Q: What does r2SCAN+rVV10 give for non-crystalline Si₀.₅₆Al₀.₃₆Mg₀.₀₈O₁.₇₄ (remark: a learned potential made the glass; this method failed its lab check; its conductivities tend to be low)?
A: The κ_AF(600 K) is 1.23 W m-1 K-1.